Simulation summary

fluorite HfH2 [Fm-3m] / GGA-PBE / mean density of states in a window of roughly ±0.2 eV centred on EF: 0.411 states/eV per atom / average band velocity magnitude at EF: 2.804 10⁵ m/s
fluorite-type PtGa2 [Fm-3m] / r²SCAN+SOC / mean density of states in a window of roughly ±0.2 eV centred on EF: 0.353 states/eV per atom / average band velocity magnitude at EF: 10.88 10⁵ m/s
AgF, nanosheet / LDA (VWN) / mean density of states in a window of roughly ±0.2 eV centred on EF: 0.442 states/eV per atom
Mn2Ni4ZnGe [C2/m], +2.4% uniaxial strain along [001], other dimensions held / GGA-PBEsol / mean density of states in a window of roughly ±0.2 eV centred on EF: 0.512 states/eV per atom / spin polarization near the Fermi level: -3.08 % / maximum spin magnetic moment on a single atom: 3.260 Bohr magnetons / strain energy: 4.766 meV/atom / σ (uniaxial, tension positive): 5.470 GPa